{"formula": "Mn3Pt", "sg": "Pm-3m", "case": "(111) surface, 8.3 Å film", "xc": "mBEEF", "density of states within about 0.2 eV of the Fermi energy [states/eV per atom]": 0.983, "spin polarisation near the Fermi level [%]": 13.15, "largest local magnetic moment (spin contribution) [μB]": 3.438}
{"formula": "Au-Ag compound AuAg5", "sg": "No. 123", "case": "(110) surface plane, slab thickness = 8.2 Å", "xc": "AM05", "remark": "doubtful", "density of states within about 0.2 eV of the Fermi energy [states/eV per atom]": 0.293}
{"formula": "Ba-Sr compound Ba5Sr2", "sg": "No. 166", "case": "(11-20) surface plane, slab thickness = 10.2 Å", "xc": "r2SCAN+D4", "density of states within about 0.2 eV of the Fermi energy [states/eV per atom]": 1.268}
{"formula": "Pt-Cu compound PtCu3", "sg": "No. 139", "xc": "r2SCAN meta-GGA", "density of states within about 0.2 eV of the Fermi energy [states/eV per atom]": 0.266}
{"formula": "P1 Te1 Y2", "sg": "No. 166", "case": "(11-20) surface plane, slab thickness = 8.1 Å", "xc": "DFT-LDA", "density of states within about 0.2 eV of the Fermi energy [states/eV per atom]": 0.522}
{"formula": "Sc-Zr-In compound ScZrIn", "sg": "No. 194", "case": "(10-10) surface plane, slab thickness = 4.3 Å", "xc": "rev-vdW-DF2", "remark": "doubtful: the cells may differ in a second way, such as a distortion that only some of them made, so their differences needn't come from the stated change", "density of states within about 0.2 eV of the Fermi energy [states/eV per atom]": 1.755}
{"formula": "Ca2MnBiO6 (calcium manganese bismuth oxide)", "sg": "No. 12", "case": "(010) surface plane, slab thickness = 11.1 Å", "xc": "r2SCAN+rVV10", "remark": "not the ground state", "density of states within about 0.2 eV of the Fermi energy [states/eV per atom]": 0.128, "spin polarisation near the Fermi level [%]": 42.50, "largest local magnetic moment (spin contribution) [μB]": 2.698}
{"formula": "Cu3Si (copper silicide)", "sg": "No. 194", "case": "(0001) surface plane, slab thickness = 6.1 Å", "xc": "r2SCAN+D4", "remark": "doubtful", "density of states within about 0.2 eV of the Fermi energy [states/eV per atom]": 0.329}
{"formula": "Ca2BiS (calcium bismuth sulfide)", "sg": "No. 166", "case": "(11-20) surface plane, slab thickness = 8.0 Å", "xc": "r2SCAN meta-GGA", "remark": "doubtful", "density of states within about 0.2 eV of the Fermi energy [states/eV per atom]": 0.285}
{"formula": "Rh-Cu compound RhCu", "sg": "No. 141", "case": "(100) surface plane, slab thickness = 11.1 Å", "xc": "r2SCAN meta-GGA", "density of states within about 0.2 eV of the Fermi energy [states/eV per atom]": 1.194}
{"formula": "La4YSn3", "sg": "I4/mcm", "case": "(101) surface, 8.3 Å film", "xc": "r2SCAN meta-GGA", "density of states within about 0.2 eV of the Fermi energy [states/eV per atom]": 0.967}
{"formula": "ordered Hf0.5Ti0.5N", "sg": "No. 12", "case": "(100) surface plane, slab thickness = 9.3 Å", "xc": "r2SCAN meta-GGA", "density of states within about 0.2 eV of the Fermi energy [states/eV per atom]": 0.394}
{"formula": "Ta-Pd compound TaPd3", "sg": "No. 194", "case": "(0001) surface plane, slab thickness = 11.5 Å", "xc": "HSE03", "density of states within about 0.2 eV of the Fermi energy [states/eV per atom]": 0.376}
{"formula": "CaZn2GaSi (calcium zinc gallium silicide)", "sg": "No. 119", "xc": "HSE06 hybrid DFT", "density of states within about 0.2 eV of the Fermi energy [states/eV per atom]": 0.176}
{"formula": "Ir-Rh compound Ir2Rh", "sg": "No. 141", "case": "(001) surface plane, slab thickness = 11.4 Å", "xc": "DFT-LDA", "density of states within about 0.2 eV of the Fermi energy [states/eV per atom]": 1.141}
{"formula": "Sc-Au-Al compound Sc5AuAl4", "sg": "No. 123", "case": "(101) surface plane, slab thickness = 9.9 Å", "xc": "r2SCAN meta-GGA", "density of states within about 0.2 eV of the Fermi energy [states/eV per atom]": 0.717}
{"formula": "Mn-Co compound Mn3Co2", "case": "(001)-oriented film, t_film ≈ 9 Å, surface ∥ parent {11-21}_hex, Fe replacing the outermost Co", "xc": "BEEF-vdW", "remark": "doubtful", "density of states within about 0.2 eV of the Fermi energy [states/eV per atom]": 1.447, "spin polarisation near the Fermi level [%]": -5.65, "largest local magnetic moment (spin contribution) [μB]": 2.961}
{"formula": "Au-Ag-In compound Au2Ag8In", "sg": "No. 12", "case": "(100) surface plane, slab thickness = 14.2 Å", "xc": "HSE06 hybrid DFT", "density of states within about 0.2 eV of the Fermi energy [states/eV per atom]": 0.225}
{"formula": "WMo2O6", "sg": "P42/mnm", "case": "(100) surface, 4.9 Å film", "xc": "GAM", "density of states within about 0.2 eV of the Fermi energy [states/eV per atom]": 0.549}
{"formula": "Pd-Au-Bi compound Pd5Au4Bi", "sg": "No. 123", "case": "(110) surface plane, slab thickness = 7.1 Å", "xc": "WC", "density of states within about 0.2 eV of the Fermi energy [states/eV per atom]": 0.609}
{"formula": "Fe-Co-Ni compound FeCo4Ni8", "sg": "No. 12", "case": "(110) surface plane, slab thickness = 9.5 Å", "xc": "DFT-LDA", "density of states within about 0.2 eV of the Fermi energy [states/eV per atom]": 1.298, "spin polarisation near the Fermi level [%]": -75.46, "largest local magnetic moment (spin contribution) [μB]": 2.674}
{"formula": "Fe5Al6", "sg": "Immm", "case": "(001) surface, 17.7 Å film", "xc": "MGGAC", "density of states within about 0.2 eV of the Fermi energy [states/eV per atom]": 0.552, "spin polarisation near the Fermi level [%]": -37.67, "largest local magnetic moment (spin contribution) [μB]": 2.587}
{"formula": "Sc3FeIn3Ge2", "sg": "P-62m", "case": "(10-10) surface, 12.2 Å film", "xc": "HSE06 hybrid DFT", "density of states within about 0.2 eV of the Fermi energy [states/eV per atom]": 0.342}
{"formula": "Ni-Fe compound Ni3Fe", "sg": "No. 166", "case": "(11-20) surface plane, slab thickness = 6.2 Å", "xc": "DFT (PBEsol)", "density of states within about 0.2 eV of the Fermi energy [states/eV per atom]": 1.348, "spin polarisation near the Fermi level [%]": -72.32, "largest local magnetic moment (spin contribution) [μB]": 2.979}